Within DFT-r2SCAN, NiPdSi2 in Pmc21 is found to have an E_form of -0.5 eV per atom. Within r2SCAN+rVV10, Bi3Se6Y in R-3 is found to have an E_form of -0.8 eV per atom. Within r2SCAN+U, CrO7P2Tl in P21/c is found to have an E_form of -2.3 eV per atom. PSbSc2 in P63/mmc was studied in DFT-r2SCAN, where its E_form equals -1.4 eV per atom. Within DFT-r2SCAN, Ga8P7Sb in F-43m is found to have an E_form of -0.4 eV per atom. BiTeTi3 in P4/nmm was studied in DFT-r2SCAN, where its E_form equals -0.4 eV per atom. Within DFT-r2SCAN, C2TaTm in R-3m is found to have an E_form of -0.7 eV per atom. I4SnSr in C2/m was studied in DFT-HSE06, where its E_form equals -1.2 eV per atom. Cl2Pm2S in R-3m was studied in rev-vdW-DF2, where its E_form equals -2.2 eV per atom. Within DFT-r2SCAN, Se5SrY4 in R-3m is found to have an E_form of -2.1 eV per atom. Ni2Sc3Zn9 in Immm was studied in DFT-r2SCAN, where its E_form equals -0.3 eV per atom. Within r2SCAN+rVV10, verbeekite (PdSe2) is found to have an E_form of -0.3 eV per atom. Within DFT-r2SCAN, AsBr2Y2 in P-3m1 is found to have an E_form of -2.0 eV per atom. Bi2InRb3 in Ibam was studied in DFT-r2SCAN, where its E_form equals -0.5 eV per atom. Fe5Sn in Cmmm was studied in r2SCAN+rVV10, where its E_form equals 0.1 eV per atom. Tm4PdTl in F-43m was studied in DFT-r2SCAN, where its E_form equals -0.6 eV per atom. Within DFT-r2SCAN, C6Li in P6/mmm is found to have an E_form of 0.0 eV per atom. Within DFT-r2SCAN, CuNiSbS3 in P212121 is found to have an E_form of -0.4 eV per atom. As2O7Zn2 in C2/c was studied in DFT-r2SCAN, where its E_form equals -1.5 eV per atom. rock-salt ScSe was studied in DFT-r2SCAN, where its E_form equals -1.8 eV per atom. Within DFT-r2SCAN, SeSi2 in Cmce is found to have an E_form of -0.1 eV per atom. BaRuSi in P4/nmm was studied in DFT-r2SCAN, where its E_form equals -0.6 eV per atom. Within DFT-r2SCAN, CdGeK2S4 in I-42m is found to have an E_form of -1.0 eV per atom. Within DFT-r2SCAN, Al2O6W in P42/mnm is found to have an E_form of -2.9 eV per atom. Within DFT-r2SCAN, Cu3O2Rb in P-3m1 is found to have an E_form of -0.8 eV per atom. Cd2SeS in P3m1 was studied in DFT-HSE06, where its E_form equals -0.8 eV per atom. Within DFT-r2SCAN, Ir2OY6 in C2/m is found to have an E_form of -1.2 eV per atom. GaO7Ra3Sb in I4mm was studied in DFT-r2SCAN, where its E_form equals -2.4 eV per atom. hexagonal Ge2Sb2Te5 in P-3m1 was studied in HSE06+D3, where its E_form equals -0.1 eV per atom. Measurements on it find a formation enthalpy of -96.16 kJ/mol (layered tetradymite-like, 298 K, silver-saturated, extrapolated from 455-505 K, EMF of galvanic cells). AsCuGeS in Pca21 was studied in DFT-HSE06, where its E_form equals -0.3 eV per atom. Within DFT-r2SCAN, NTiV2 in P4/nmm is found to have an E_form of -1.0 eV per atom. Within DFT-PBEsol, Hf3N4Na in P63/mmc is found to have an E_form of -1.6 eV per atom.